compound & symmetry & theory & result \\
\hline
C24H34N2O2Si2 & P-1 & r²SCAN+rVV10 & mean Bader basin volume (N) 15.5 Å³; mean Bader basin volume (H) 7.0 Å³; mean Bader basin volume (Si) 4.2 Å³; mean Bader basin volume (C) 10.2 Å³; mean Bader basin volume (O) 15.9 Å³ \\
Zr$_{2}$TiNiPd$_{3}$As$_{4}$ & #6 & DFT-r2SCAN & states at the Fermi level 0.12 per eV per atom \\